Ag₅Li₃P₈Si₄ in P1 by r2SCAN => density 4.21 g/cm³, energy above competing phases 7 meV/atom, cohesive energy 3.54 eV/atom
As₃Sc₅Te₂ in R-3m, spin-orbit: if heavy by Ziman's formula (on r²SCAN's electron-phonon coupling, with PBEsol's spin-orbit correction) => rise of the phonon-limited resistivity with temperature at 300 K in r2SCAN, with any correction for spin-orbit coupling 0.379 % per K
In₃O₆Sn in R-3, compare: mixture by PBEsol against the same mixture relaxed again => energy in PBEsol above the mixture of its competing phases 72 meV per atom
Be₂O₃Zn in Cmc2₁, temperature: 300 by r2SCAN => lattice thermal conductivity in its best direction at 300 K by the Boltzmann equation in r2SCAN 34.13 W/(m K), mean lattice thermal conductivity with one isotope of each element at 300 K by the Boltzmann equation in r2SCAN 32.97 W/(m K), share of the heat-carrying phonons' scattering that is by four-phonon collisions at 300 K by the Boltzmann equation in r2SCAN 4.4 %, free path beyond which half of the heat is carried at 300 K by the Boltzmann equation in r2SCAN 293.0 nm, lattice thermal conductivity along a at 300 K by the Boltzmann equation in r2SCAN 28.74 W/(m K), lattice thermal conductivity along b at 300 K by the Boltzmann equation in r2SCAN 32.36 W/(m K)
BC₂Ta₃(01-12) surface in P-3m1 by r2SCAN => surface energy 1.74 J/m²
AlInMgO₈Zn₄ in Pm by HSE06 => theoretical least direct gap 2.94 eV
O₇PbTi₃ in I-4m2 by HSE06, on the structure from r²SCANh, of the electrons alone, at long wavelengths => refractive index in HSE06 2.467, birefringence in HSE06 0.118
ordered NaIn₀.₅Al₀.₅Sn₂(201) surface in P2₁ by r²SCAN+rVV10 (remark: perhaps lowered by a distortion) => surface energy 0.64 J/m²
Fe₄SiTa₂Zn in P4/mmm by r²SCAN+rVV10 => volume 12.2 Å³ per atom
(NO)(BF4) in P212121, (203) surface by r²SCAN+rVV10 => surface energy 0.27 J/m²
AlAsSi₂ in R3m by r2SCAN => density 3.03 g/cm³, energy above competing phases 98 meV/atom, cohesive energy 4.16 eV/atom
InSeTe in P2₁/c by HSE06 => theoretical least direct gap 1.52 eV
Cu₃O₄ in P2₁/c by r²SCAN+U => bulk modulus 106 GPa
Cs₃Ge in C2 by r2SCAN => shear modulus 1 GPa, Young's modulus 3 GPa
Ba₃Hg₂KO₁₂Sb₂ in Pn-3m by r²SCAN+rVV10 => plasma frequency along a 2.68 eV, plasma frequency along b 2.68 eV, plasma frequency along c 2.68 eV, highest plasma frequency of any direction 2.68 eV
Cd₂NaTe₄Y in P-3m1 by HSE06 => theoretical band gap 1.82 eV